Ti3TaIn2C2 [P3m1] by PBEsol → bulk resistivity at room temperature 23.4 μΩ-cm
Zr₂VTiSi₄ (zirconium vanadium titanium silicide) [Pm] by r²SCAN → bulk resistivity at room temperature 46.5 μΩ-cm
Nb₅Mo intermetallic [P4/mmm] by PBEsol → bulk resistivity at room temperature 14.2 μΩ-cm
Ga₂AlN₂P [P3m1] by PBEsol → bulk resistivity at room temperature 42.6 μΩ-cm
NbVN (niobium vanadium nitride) [P4/nmm] by PBEsol → bulk resistivity at room temperature 17.9 μΩ-cm
V3Mo [Cmcm] by r²SCAN → bulk resistivity at room temperature 26.0 μΩ-cm
W4Mo [C2/m] by PBEsol → bulk resistivity at room temperature 5.4 μΩ-cm
Li₃Zn intermetallic [P6₃/mmc] by PBEsol → bulk resistivity at room temperature 17.1 μΩ-cm
Ti₂ZnGa intermetallic [P4/mmm] by PBEsol → bulk resistivity at room temperature 21.5 μΩ-cm
YScIrZn intermetallic [F4̄3m] by r²SCAN → bulk resistivity at room temperature 20.3 μΩ-cm
ZnCuSi (zinc copper silicide) [F4̄3m], lattice parameters set to AuCuSi values by PBEsol → bulk resistivity at room temperature 8.0 μΩ-cm
ZrNbMo intermetallic [P3m1] by PBEsol → bulk resistivity at room temperature 24.8 μΩ-cm